Calculated properties

hybrid DFT (HSE06) gives the (001) facet of Al2O3 (aluminum oxide) (space group P21/c, No. 14) (slab thickness = 7.5 Å) a surface energy of 1.2 J/m2. Experimentally, Al2O3 (phase not stated) has a mean surface energy of 0.905 J/m² (face).
DFT (r2SCAN) predicts that the (100) surface of Zr2Al3 (space group Fdd2) (7.2 Å film) has a surface energy of 1.9 J/m2.
TM gives the (11-20) YKO2 surface (space group P63/mmc, No. 194) (slab thickness = 5.1 Å) (remark: doubtful: it includes the strain energy of another functional's geometry) a surface energy of 1.3 J/m2.
hybrid DFT (HSE06) gives the (101) surface of Cu2ZnBr4 (space group I-42m) (5.0 Å film) a surface energy of 0.1 J/m2.
DFT (PBEsol) predicts that the (001) VIn2O5 surface (space group Cmcm, No. 63) (slab thickness = 5.1 Å) has a surface energy of 1.1 J/m2.
r2SCAN+D3(BJ)-ATM gives the (101) RuK2Cl4Br2 surface (space group I4/mmm, No. 139) (slab thickness = 11.4 Å) a surface energy of 0.1 J/m2.
DFT (r2SCAN) gives the (11-20) Al2Ga2NP3 surface (space group R3m, No. 160) (slab thickness = 7.3 Å) a surface energy of 0.6 J/m2.
PET-MAD-S 1.6 (machine-learned potential) gives the (001) ZnBaSe2 surface (space group Pnma, No. 62) (slab thickness = 7.6 Å) a surface energy of 0.6 J/m2.
PET-OMat-S (machine-learned potential) predicts that the (101) Al5Ni2Co2Rh surface (space group P4/mmm, No. 123) (slab thickness = 5.6 Å) has a surface energy of 2.3 J/m2.
PET-OMat-S+D3(BJ) (machine-learned potential) predicts that the (11-20) facet of RbCaCl3 (rubidium calcium chloride) (space group R3c, No. 161) (slab thickness = 7.5 Å) has a surface energy of 0.3 J/m2.
hybrid DFT (HSE06) predicts that the (110) YLa4Ca surface (space group P4/mmm, No. 123) (slab thickness = 10.4 Å) (remark: doubtful: it includes the strain energy of another functional's geometry) has a surface energy of 0.7 J/m2.
DFT (LDA) predicts that the (100) RhIrW2 surface (space group I4/mmm, No. 139) (slab thickness = 9.7 Å) (remark: doubtful: it includes the strain energy of another functional's geometry) has a surface energy of 3.8 J/m2.
DFT (LDA) predicts that the (001) Ga3Sr2 surface (space group Cmcm, No. 63) (slab thickness = 6.5 Å) (remark: doubtful: it includes the strain energy of another functional's geometry) has a surface energy of 1.0 J/m2.
r2SCAN+rVV10 gives the (0001) surface of Bi3Se3O (space group P63/m) (9.0 Å film) a surface energy of 0.3 J/m2.
DFT (r2SCAN) predicts that the (001) alpha-sodium antimony disulfide surface (slab thickness = 14.2 Å) has a surface energy of 0.2 J/m2.
DFT (r2SCAN) gives the (100) surface of YInGaN3 (space group P21) (10.6 Å film) a surface energy of 1.6 J/m2.
rMS-RPBEl gives the (110) Ga2IrSc surface (space group Cmcm, No. 63) (slab thickness = 11.5 Å) (remark: doubtful: it includes the strain energy of another functional's geometry) a surface energy of 1.8 J/m2.
hybrid DFT (HSE06) gives the (11-20) Pd4HfSc3 surface (space group R-3m, No. 166) (slab thickness = 9.3 Å) (remark: doubtful: it includes the strain energy of another functional's geometry) a surface energy of 1.3 J/m2.
PET-OMat-S (machine-learned potential) predicts that the (100) Pd4PtMg surface (space group Cmmm, No. 65) (slab thickness = 7.8 Å) has a surface energy of 1.5 J/m2.
DFT (PBEsol) predicts that the (100) MoSi2-type AlAu2 surface (space group I4/mmm, No. 139) (slab thickness = 11.7 Å) has a surface energy of 1.4 J/m2.
DFT (r2SCAN) predicts that the (010) surface of NbWPd2Si2 (space group P21/m) (7.4 Å film) has a surface energy of 2.3 J/m2.
PET-MAD-S 1.6 (machine-learned potential) gives the (010) PdIrLa2 surface (space group P21/m, No. 11) (slab thickness = 6.5 Å) a surface energy of 1.1 J/m2.
DFT (PBEsol) gives the (101) Cu2PS4 surface (space group I-42m, No. 121) (slab thickness = 13.8 Å) a surface energy of 0.3 J/m2.
DFT (PBEsol) predicts that the (010) NiNb4 surface (space group Fmmm, No. 69) (slab thickness = 4.3 Å) has a surface energy of 2.4 J/m2.